Calculations on the reaction BH2* → BH* + H* (decomposition of an adsorbed fragment; the group's H moves to a surface Si atom that is three or more bonds from its site, and its B atom bonds to a surface Si atom that is two bonds from its site) at the two atoms of one dimer (Si-BH2 and Si-H) on otherwise clean silicon(001)-2×1 with one phosphorus atom in the nearest like top site not bonded to the site (lateral cell area of 2.36 nm²) with transition-state theory on HSE06-D3(BJ)//r2SCAN+rVV10 (remark: r2SCAN+rVV10 missed its lab check on barriers; a bare dimer is flat rather than buckled in some state; its electronic state is in doubt; the surface rearranged as it relaxed) yield a log10 of k in 1/s for the activated step at a temperature of 400 °C of -0.3, a log10 of k in 1/s for the activated step at a temperature of 600 °C of 2.8, a log10 of k in 1/s for the activated step at a temperature of 800 °C of 4.8 and a log10 of k in 1/s for the activated step at a temperature of 1000 °C of 6.2.

Calculations on the etch step (*O)3SiF + HF(g) + H2O(g) → (*O)2SiF2 + *OH + H2O(g) (HF breaking the Si-O back bond, with H2O as the proton's relay) on amorphous SiO<sub>2</sub> slab with an areal density of 4.1 OH per nm² (four-coordinate silicon site, initial bond distances 1.58 Å to fluorine and 1.60, 1.61 and 1.63 Å to oxygen, 1.45 nm² cell) with transition-state theory on ωB97M-V//r2SCAN+rVV10 (remark: r2SCAN+rVV10 missed its lab check on barriers; one patch of a glass that a learned potential made; one site of one small amorphous model; the reference surface relaxed to a lower form; the surface is metastable, as it has a lower form) yield a log10 of the surface reaction rate constant in s⁻¹ at 25 °C, from the adsorbed state of -4.0, a log10 of the surface reaction rate constant in s⁻¹ at 250 °C, from the adsorbed state of 2.5 and a log10 of the surface reaction rate constant in s⁻¹ at 600 °C, from the adsorbed state of 5.9.

With transition-state theory on r2SCAN+rVV10, we obtain for the reaction Te (adatom) + Ge (top layer) → Te (top layer) + Ge (adatom) (an adatom's exchange into the top layer) on clean 2×1 Si(001) with all top-layer sites occupied by germanium (lateral cell area of 2.36 nm²) (remark: not checked against measurements) a log10 of k in 1/s for the activated step at a temperature of 400 °C of 4.5, a log10 of k in 1/s for the activated step at a temperature of 600 °C of 6.4, a log10 of k in 1/s for the activated step at a temperature of 800 °C of 7.6 and a log10 of k in 1/s for the activated step at a temperature of 1000 °C of 8.5.

With transition-state theory on r2SCAN+rVV10, we obtain for the etch step (*Si)SiCl3 → *SiCl + SiCl2(g) (SiCl2 leaving; once the site has reacted with 2 Cl2) on Si(100)(2×1)-Cl, one Cl atop each dimer atom (A = 1.18 nm² per surface cell) (remark: this method missed its lab check on barriers; includes the strain of a crowded layer) a log10 of the rate constant of the barrier-crossing step at 25 °C, with k in s⁻¹ of -2.2, a log10 of the rate constant of the barrier-crossing step at 250 °C, with k in s⁻¹ of 4.3 and a log10 of the rate constant of the barrier-crossing step at 600 °C, with k in s⁻¹ of 7.8.